Calculated properties

DFT-r2SCAN gives a neutral Zn vacancy in LaAgZn2 in Fm-3m (32-atom cell, from the pure elements) (remark: doubtful) a formation energy of 0.50 eV.
rMS-RPBEl gives ordered Mg0.25Cd0.25Hg0.5Te(11-20) surface in No. 160 (thickness t = 11.5 Å) an ionization potential (IP) of 5.05 eV.
DFT-PBEsol predicts that a neutral vacant Se site (site 2 of 2) in ScYSe2 in No. 160 (pure-element reservoirs, 28-atom supercell) has a formation energy of 4.51 eV.
DFT-r2SCAN predicts that Cd substituting for Au in ZnAuMg6 in No. 12 (1 of 4 replaced) has a density of states N(E) averaged over approximately EF ± 0.4 eV of 0.321 states/eV per atom.
DFT-r2SCAN gives Pb substituting for In in InAgFr2Cl6 in No. 225 (1 of 4 replaced) a calculated largest spacing between adjacent energy levels near the Fermi level of 2.311 eV and a calculated E_LUMO − E_HOMO of 0.000 eV.
DFT-r2SCAN gives Ni2Pd3La in No. 191 a density of states N(E) averaged over approximately EF ± 0.4 eV of 0.986 states/eV per atom.
DFT-HSE06 predicts that ordered Mg0.5Hg0.25Zn0.25S(11-20) surface in No. 156 (thickness t = 4.0 Å) has a calculated direct band gap of 3.657 eV.
r2SCAN+SOC predicts that a neutral vacant S site (3-fold site) in AlTa4S8 in No. 119 (pure-element reservoirs, 26-atom supercell) (remark: doubtful: it includes the strain energy of another functional's geometry) has a formation energy of 3.77 eV.
DFT-r2SCAN predicts that a (001) film of MgCaF4 (film thickness ~8 Å, plane indexed on the ordered lattice, Br replacing the outermost F atoms) has an ionization potential (IP) of 7.37 eV.
DFT-r2SCAN gives ordered Mg0.5Cd0.5S0.5Te0.25Se0.25 in No. 6 an average volume per atom of 27.2 A^3/atom.
MACE-MPA-0 (machine-learned potential) gives MnWVTi(110) surface in No. 216 (thickness t = 4.2 Å) an E_surf of 2.19 J/m^2.
HSEsol gives a (010) film of Ca2MnO4 (about 14 Å thick (on the ordered crystal's own axes), with Pb for the outermost Ca) an E_vac − E_CBM of 3.56 eV.
optB88-vdW predicts that a (110) film of ZnSr2Ba (film thickness ~8 Å, plane indexed on the ordered lattice, K replacing the outermost Ba atoms) has a workfunction of 1.35 eV.
HISS gives a neutral Ir antisite on the Mg site in ZnCuIrY3Mg3 in No. 143 (cell size N_atoms = 27) a density of states N(E) averaged over approximately EF ± 0.4 eV of 0.591 states/eV per atom.
DFT-PBEsol gives I substituting for Se in a sheet of vanadium diselenide (VSe2) (1 of 24 replaced) a lattice constant a of 3.281 Å, a height difference Δz between the highest and lowest atoms of 3.531 Å, a mean dopant–neighbour distance over the 3 closest atoms of 2.708 Å and a change in the in-plane area per atom of 0.513 %.
rVV10 predicts that Cd substituting for Cu in SnCu2MgTe4 in No. 111 (Cd doping level: 25%) has a density of states N(E) averaged over approximately EF ± 0.4 eV of 0.232 states/eV per atom.
DFT-HSE06 gives the (110) surface of ZrTiO4 in I41md (7.1 Å film) an E_surf of 0.99 J/m^2.
DFT-PBEsol predicts that Sr2Ag2PBi(11-20) surface in No. 156 (thickness t = 9.3 Å) has a calculated direct band gap of 0.637 eV.
PBEsol+DMFT predicts that PtRhMnMg(110) surface in No. 216 (thickness t = 4.3 Å) has a long-time d-shell moment in the paramagnet (maximum over sites) of 3.913 μB and a max. d-shell μ_inst of 4.020 μB.
PET-OMAD-S (machine-learned potential) gives Hf3Ti4CN6 in R3m a G_VRH of 160.8 GPa, a VRH Young's modulus of 398.4 GPa, a C11 of 459.0 GPa, a C12 of 133.7 GPa, a C13 of 171.6 GPa and a C33 of 416.3 GPa.
TM predicts that LaY4Au5 in P4/mmm has a density of states N(E) averaged over approximately EF ± 0.2 eV of 0.701 states/eV per atom.
DFT-HSE06 gives the (100) surface of silver antimony sulfide (AgSbS2) in No. 62 (thickness t = 9.3 Å) an ionization potential (IP) of 6.08 eV.
DFT-PBEsol predicts that a (010) film of Sr3Al2Ge2 (about 7 Å thick, with Sn for the outermost Al) has a density of states N(E) averaged over approximately EF ± 0.2 eV of 0.785 states/eV per atom.
BEEF-vdW gives AgCu3RbFr3 in No. 69 a calculated bandgap of 0.00 eV.